Calculated properties

formula & space group & theory & result & experimental value \\
\hline
ZnBeO2 & I-42d & HSE06 & formation energy -2.15 eV/atom & - \\
Ti$_2$MoC$_3$(001) surface & Immm & r2SCAN & vacuum work function 3.85 eV & - \\
InGa$_2$Se$_4$ & Cc & r2SCAN+rVV10 & a-axis lattice thermal conductivity at 300 K (r2SCAN, phonon BTE) 0.56 W m-1 K-1; lattice contribution to the thermal conductivity along b at 300 K (Boltzmann transport, r2SCAN meta-GGA) 0.45 W m-1 K-1; c-axis κ$_{lat}$ at 300 K from first-principles Boltzmann transport (r²SCAN) 0.30 W m-1 K-1; thermal-conductivity-weighted median phonon mean free path at 300 K from r2SCAN BTE calculations 8.0 nm; average lattice thermal conductivity κ$_L$ at 300 K without isotope scattering (Boltzmann transport equation, r2SCAN) 0.44 W m-1 K-1; τ$_{4ph}$⁻¹/τ$_{tot}$⁻¹ for heat-carrying modes (r2SCAN-BTE, T = 300 K) 31.0 % & - \\
SnWO4 & P-1 & HSE06 & computed smallest direct gap 3.44 eV; computed fundamental gap including spin–orbit effects 3.29 eV & SnWO4 (β (cubic), P213): band gap 2.7 eV (direct, approximate); SnWO4 (β, cubic, P213): band gap 2.6 eV \\